Calculated properties

Within HSE06 on r2SCAN geometries, an O atom (bonded to 1 In and 2 Ga; 3.93 Å from the defect) at interstitial H (charge +1; as a hydroxyl; nearest metals Ga at 2.4 Å, Ga at 2.5 Å, In at 2.7 Å, Ga at 2.8 Å and Ga at 3.0 Å) in amorphous ternary oxide containing indium and gallium in a mole ratio of 1 to 5 (remark: such values missed their lab check; a learned potential made the glass) is found to have a ¹⁷O quadrupole coupling C_Q (eQV_zz/h) of 4.19 MHz.

An O atom (bonded to 4 Zn; 3.82 Å from the defect) at interstitial H (charge -1; as a hydroxyl; nearest metals Zn at 2.4 Å, In at 2.5 Å, Zn at 2.5 Å, Zn at 2.9 Å and Ga at 3.1 Å) in amorphous InGaZnO4 of low density (4.75 g/cm³) was studied in DFT (r2SCAN) (remark: such values missed their lab check; a learned potential made the glass; metals trap two of the electrons, and in HSE06 such forms are almost never as stable as charge +1), where its ¹⁷O quadrupole coupling C_Q (eQV_zz/h) equals 1.65 MHz and its asymmetry parameter of the nuclear quadrupole interaction equals 0.35.

An O atom (neighbours Ga at 1.93 Å (which has 5 O), Zn at 2.01 Å (4 O), In at 2.17 Å (6 O), In at 2.28 Å (5 O); 2.52 Å from the defect) at an O vacancy holding two H (charge 0; as two H on metals; the missing O was bonded to 3 In and 1 Zn; nearest metals Zn at 2.1 Å, In at 2.2 Å, In at 2.3 Å, In at 2.5 Å and Zn at 3.1 Å) in amorphous mixed oxide of indium, gallium and zinc in the atomic proportions 4:2:3 was studied in LAK on r2SCAN geometries (remark: such values missed their lab check; a learned potential made the glass; the sign means little, as η is near 1), where its ¹⁷O quadrupole coupling C_Q (eQV_zz/h) equals -2.02 MHz and its asymmetry parameter of the nuclear quadrupole interaction equals 1.

Within HSE06 on r2SCAN geometries, an O atom (bonded to 2 In, 1 Ga and 1 Zn; to 3 In and 1 Ga without the defect; 3.70 Å from the defect) at an O vacancy holding one H (charge -1; as H on metal; the missing O was bonded to 3 In and 1 Zn; nearest metals In at 2.0 Å, In at 2.1 Å, Zn at 2.3 Å, In at 2.5 Å and Zn at 3.3 Å) in amorphous In-Ga-Zn oxide (In:Ga:Zn = 2:1:1) (remark: such values missed their lab check; a learned potential made the glass; it may ionize in a larger cell; metals trap two of the electrons, and in HSE06 such forms are almost never as stable as charge +1; includes a lasting rearrangement of the glass) is found to have a ¹⁷O quadrupole coupling C_Q (eQV_zz/h) of 2.54 MHz.

An O atom (bonded to 4 In; 2.64 Å from the defect) at an O vacancy holding one H (charge +1; as H on metal; the missing O was bonded to 3 In and 1 Ga; nearest metals In at 2.0 Å, In at 2.2 Å, In at 2.3 Å, Ga at 2.9 Å and In at 3.7 Å) in amorphous In-Ga oxide (In:Ga = 3:1) was studied in DFT (r2SCAN) (remark: such values missed their lab check; a learned potential made the glass), where its ¹⁷O quadrupole coupling C_Q (eQV_zz/h) equals -2.54 MHz and its asymmetry parameter of the nuclear quadrupole interaction equals 0.58.

An O atom (bonded to 1 In and 3 Zn; 3.63 Å from the defect) at interstitial H (charge -1; as H on metal; nearest metals Zn at 1.6 Å, Zn at 1.9 Å, In at 2.7 Å, Zn at 2.9 Å and Zn at 2.9 Å) in amorphous ternary oxide containing indium and zinc in a mole ratio of 1 to 3 was studied in HSE06 on r2SCAN geometries (remark: such values missed their lab check; a learned potential made the glass; usually not the lowest form at this charge; includes a lasting rearrangement of the glass), where its ¹⁷O quadrupole coupling C_Q (eQV_zz/h) equals 3.60 MHz.

An O atom (bonded to 1 In and 2 Zn; to 1 In and 3 Zn without the defect; 2.70 Å from the defect) at interstitial H (charge +1; as a hydroxyl; nearest metals Zn at 2.5 Å, Zn at 2.6 Å, Zn at 2.6 Å, Zn at 2.7 Å and Zn at 2.7 Å) in amorphous ternary oxide containing indium and zinc in a mole ratio of 1 to 1 was studied in HSE06 on r2SCAN geometries (remark: such values missed their lab check; a learned potential made the glass; the structure isn't a minimum in HSE06; includes a lasting rearrangement of the glass), where its ¹⁷O quadrupole coupling C_Q (eQV_zz/h) equals 3.20 MHz.

An O atom (bonded to 3 Ga; 3.11 Å from the defect) at an O vacancy holding two H (charge +2; as one H on metal and a hydroxyl; the missing O was bonded to 3 Ga; nearest metals Ga at 1.8 Å, Ga at 1.8 Å, Ga at 2.6 Å, Ga at 3.1 Å and Ga at 3.5 Å) in amorphous form of Ga2O3 was studied in DFT (r2SCAN) (remark: such values missed their lab check; a learned potential made the glass), where its ¹⁷O quadrupole coupling C_Q (eQV_zz/h) equals 5.24 MHz and its asymmetry parameter of the nuclear quadrupole interaction equals 0.53.